Simulation summary

Task: estimate the hybrid DFT (HSE06) result for Lu substituting for Tb in Ba3Tb2O5Cl2 (I4/mmm) (1 in 4).
Answer: total magnetization of the cell 18 μ_B and largest local magnetic moment (spin contribution) 5.876 μ_B

Q: What does DFT (r2SCAN) give for O-site N (N_O) (site 5 of 6) in Cd₃InGaO₆ (R3m, No. 160) (16.7% N)?
A: The total magnetization of the cell is 1 μ_B and the largest local magnetic moment (spin contribution) is 0.826 μ_B.

Q: What does r2SCAN+rVV10 give for a neutral missing F atom (v_F) in RuGaF₆ (R3̄, No. 148) (32-atom cell)?
A: The total magnetization of the cell is 5 μ_B and the largest local magnetic moment (spin contribution) is 1.462 μ_B.

Task: estimate the vdW-DF2 result for a neutral missing F atom (v_F) (5-fold site) in Cs₂AgF₅ (P4/mmm, No. 123) (32-atom cell) (remark: doubtful: the moment doesn't fit the electron count, so bands are partly filled on this k-mesh).
Answer: total magnetization of the cell 1.605 μ_B and largest local magnetic moment (spin contribution) 0.455 μ_B

Q: What does r2SCAN+rVV10 give for a neutral F interstitial (Fᵢ) in RaFeTeO₆ (P312, No. 149) (27-atom cell)?
A: The total magnetization of the cell is 7 μ_B and the largest local magnetic moment (spin contribution) is 1.999 μ_B.

Task: estimate the vdW-DF result for In-site Nb (Nb_In) (site 2 of 2) in γ-indium monoselenide (R3m, No. 160) (1 in 14).
Answer: total magnetization of the cell 2 μ_B and largest local magnetic moment (spin contribution) 1.512 μ_B

Q: What does DFT-PBEsol give for Al-site Co (Co_Al) in B2 PdAl (1 in 16) (remark: doubtful)?
A: The total magnetization of the cell is 0.944 μ_B.

Task: estimate the DFT (LDA) result for In-site Ag (Ag_In) in cadmium indate (I4₁/amd, No. 141) (1 in 8).
Answer: total magnetization of the cell 1.967 μ_B and largest local magnetic moment (spin contribution) 0.656 μ_B

Q: What does DFT-PBEsol give for Si-site Ir (Ir_Si) in hafnon (hafnium silicate) (1 in 8)?
A: The total magnetization of the cell is 1 μ_B and the largest local magnetic moment (spin contribution) is 0.426 μ_B.

Task: estimate the DFT (r2SCAN) result for a neutral missing Pt atom (v_Pt) (site 1 of 3) in MnPt₇ (I4/mmm, No. 139) (32-atom cell) (remark: doubtful).
Answer: total magnetization of the cell 0.514 μ_B

Task: estimate the DFT (r2SCAN) result for Si-site Cu (Cu_Si) (6-fold site) in benitoite-type BaSi₄O₉ (1 in 8).
Answer: total magnetization of the cell 1 μ_B and largest local magnetic moment (spin contribution) 0.805 μ_B

Task: estimate the BLYP result for Bi substituting for Se in MgCdSe2 (P-4m2) (1 in 16).
Answer: total magnetization of the cell 0.996 μ_B and largest local magnetic moment (spin contribution) 0.265 μ_B